When the (100) surface of ZrPt7Ge2 in I4/mmm (8.0 Å film) is calculated with HSE, the calculated band gap is 0.00 eV. When a Cu2Y3(110) slab in Cmmm (4.2 Å thick) is calculated with r²SCAN, the surface energy is 1.28 J/m². When a PdPt5(110) slab in P4/mmm (7.8 Å thick) is calculated with DFT-LDA, the density of states within about 0.2 eV of the Fermi level is 1.780 states/eV per atom. We ran r²SCAN on MoNbW6Ta2 in Amm2 and found that its density of states within about 0.4 eV of the Fermi level is 0.458 states/eV per atom, its shear modulus (Hill average) is 117.6 GPa, its Young's modulus (Hill average) is 308.9 GPa, its energy of mixing from TaW3Mo and TaW3Nb in the Fmm2 structure is -17.20 meV/atom, its Poisson's ratio (Hill average) is 0.313 and its longitudinal speed of sound in a polycrystal is 5.078 km/s. We ran r²SCAN on a substitutional beryllium impurity at the zinc site (Be_Zn) in ilmenite-type ZnGeO3 in R-3 (1-in-8 replacement) and found that its lattice constant a is 4.934 Å, its lattice constant c is 13.93 Å, its mean distance from the doped site to its 3 nearest neighbours is 1.616 Å and its change in volume per atom is -0.703 %. We ran r²SCAN on the neutral germanium self-interstitial (Ge_i) in Ge5Si2C9 in Pm (cell size N_atoms = 32) and found that its density of states within about 0.4 eV of the Fermi level is 0.117 states/eV per atom. When a substitutional lead impurity at the iridium site (Pb_Ir) in IrTi3O in Cmcm (1-in-6 replacement) is calculated with rev-vdW-DF2, the density of states within about 0.4 eV of the Fermi level is 0.744 states/eV per atom. We ran r²SCAN on the (100) surface of ZnTa2O6 in Imm2 (11.3 Å film) and found that its surface energy is 1.10 J/m².